Calculated properties

hexagonal NbTaS₂Te₂ in P6̄m2, No. 187, neutral point defect Vac_{Te}, pure-element reservoirs, 24-atom supercell
functional: GGA-PBE
remark: doubtful: it includes the strain energy of another functional's geometry
formation energy: 1.14 eV

Ga2Al2N2AsP in P2, neutral Ga-on-P antisite, 32-atom cell, from the pure elements
functional: r²SCAN
formation energy: 2.22 eV

hexagonal-diamond germanium, neutral point defect Vac_{Ge}, pure-element reservoirs, 48-atom supercell
functional: GGA-PBEsol
formation energy: 2.17 eV
experiment: Ge (diamond cubic, Fd-3m): vacancy formation energy 2 eV (approximate, charged vacancies, quenching)

monoclinic Sn₃MgO₄ in P2₁/m, No. 11, neutral point defect Vac_{Sn} (site 3 of 3), pure-element reservoirs, 32-atom supercell
functional: SevenNet-0+D3(BJ) (machine-learned potential)
formation energy: 0.87 eV

trigonal Zn₄S₃Se in P3m1, No. 156, neutral point defect Vac_{Zn} (site 1 of 4), pure-element reservoirs, 32-atom supercell
functional: DFT-LDA
formation energy: 3.76 eV

AlMoB MAB phase, neutral point defect Al_{B}, pure-element reservoirs, 30-atom supercell
functional: PET-OMAD-S (machine-learned potential)
formation energy: 2.74 eV

Mg2Cd2SeTe3 in Pmmm, neutral Cd-on-Mg antisite, 32-atom cell, from the pure elements
functional: r²SCAN
formation energy: 1.27 eV

Cu4BN2Cl in P4/mmm, neutral B vacancy, 32-atom cell, from the pure elements
functional: WC
remark: doubtful: it includes the strain energy of another functional's geometry
formation energy: 1.25 eV